DFT results

CaSb2Te4 (No. 166), temperature: 300, doping: 20 by scattering in proportion to the density of states in r2SCAN with spin-orbit coupling → thermoelectric power for 10²⁰ electrons/cm³ at 300 K assuming a relaxation time inversely proportional to the density of states 7 μV/K, Seebeck coefficient α at 300 K for 10²⁰ cm⁻³ hole doping with relaxation time τ ∝ 1/DOS 18 μV/K
SrSnTe2 (Pm), temperature: 300, doping: 20 by scattering in proportion to the density of states in r2SCAN with spin-orbit coupling → thermoelectric power for 10²⁰ electrons/cm³ at 300 K assuming a relaxation time inversely proportional to the density of states -4 μV/K, Seebeck coefficient α at 300 K for 10²⁰ cm⁻³ hole doping with relaxation time τ ∝ 1/DOS 44 μV/K